First-principles data

C14 HfFe2 (P63/mmc, #194), titanium replacing hafnium (Ti_Hf), 1 in 12 / PBEsol (remark: doubtful) / substitutional energy 0.12 eV
trigonal YAgS2 (P3m1, #156), cadmium replacing silver (Cd_Ag), 1 in 9 / r2SCAN+D3(BJ) / substitutional energy 0.85 eV
BiTaO4 (P-1), Ga substituting for Bi (site 1 of 2), 1 in 4 / r2SCAN+rVV10 / substitutional energy -0.74 eV
SiTe, gallium replacing silicon (Ga_Si) in a sheet, 1 in 18 / r2SCAN+D3(BJ)-ATM (remark: doubtful) / substitutional energy -0.56 eV
monoclinic NaPb2O6I (P21/c, #14), selenium replacing oxygen (Se_O) (site 1 of 3), 1 in 24 / MACE-MPA-0 (machine-learned potential) / substitutional energy 2.84 eV
MgCd3Te4 (Amm2), Bi substituting for Te (next to 2 Cd and 2 Mg), 1 in 16 / HSE06 (remark: doubtful: it includes the strain energy of another functional's geometry) / substitutional energy 2.70 eV
cubic LiHfPtAl (F-43m, #216), germanium replacing aluminum (Ge_Al), 1 in 8 / r2SCAN / substitutional energy 1.61 eV
YSi2 (P6/mmm), Sb substituting for Si, 1 in 24 / PET-MAD-S 1.6 (machine-learned potential) / substitutional energy 0.99 eV
tetragonal MnNiZn6 (P4/mmm, #123), copper replacing nickel (Cu_Ni), 1 in 4 / SevenNet-0 (machine-learned potential) / substitutional energy 0.40 eV
Zr4RhCu3 (R-3m), Pt substituting for Rh, 1 in 4 / optB88-vdW (remark: doubtful: it includes the strain energy of another functional's geometry) / substitutional energy -0.40 eV
monoclinic Sc4BiAsSe2 (P2/m, #10), phosphorus replacing selenium (P_Se) (site 2 of 2), 1 in 8 / HSE06 / substitutional energy -0.31 eV
chalcopyrite ZnGeAs2, sodium replacing zinc (Na_Zn), 1 in 8 / r2SCAN / substitutional energy 1.40 eV
Cu3Au-type TiPt3, rhenium replacing platinum (Re_Pt), 1 in 24 / PET-OMat-S (machine-learned potential) / substitutional energy 0.89 eV
rhombohedral Y3ScO6 (R-3, #148), vanadium replacing scandium (site 1 of 2), 1 in 4 / vdW-DF (remark: doubtful: it includes the strain energy of another functional's geometry) / substitutional energy 3.31 eV
orthorhombic ScTeS (Cmcm, #63), iodine replacing tellurium (I_Te), 1 in 12 / TM (remark: doubtful: it includes the strain energy of another functional's geometry) / substitutional energy -0.15 eV
Rb2AgFeF6 (Fm-3m), Hg substituting for Ag, 1 in 4 / r2SCAN (remark: not the ground state; doubtful) / substitutional energy 1.00 eV